According to PBEsol, BaLa2SnO6 (space group R3) has a me* of 0.52 m_e.
At the r2SCAN+D3(BJ) level, monoclinic Hf2ZrS2Se4 (space group #12) (remark: doubtful) shows a me* of 0.53 m_e.
At the PBEsol level, TlYTe2 (space group R3m) (remark: doubtful: the gap is so narrow that the bands may be inverted) shows a me* of 0.39 m_e.
According to r2SCAN, tetragonal ordered AlAs0.8Sb0.2 (space group #119) has a me* of 0.35 m_e.
According to WC, cubic NaLaAuSb (space group #216) (remark: doubtful) has a me* of 0.18 m_e.
At the MS2 level, monoclinic Sc2InBN4 (space group #6) shows a me* of 0.19 m_e.
At the PBEsol level, PbZn3TeS3 (space group Pm) shows a me* of 0.35 m_e.
According to PBEsol, trigonal RbCaSbBr6 (space group #149) has a me* of 1.04 m_e.
At the r2SCAN level, monoclinic Cs5HBr3F (space group #8) shows a me* of 1.05 m_e.
According to r2SCAN, monoclinic CsInBr2 (space group #15) has a me* of 0.70 m_e.
At the PBEsol level, rhombohedral ordered Mg0.5Cd0.5Se0.5Te0.5 (space group #160) shows a me* of 0.12 m_e.
According to HSE06, orthorhombic ZnTiO3 (zinc metatitanate) (space group #36) (remark: doubtful) has a me* of 2.20 m_e.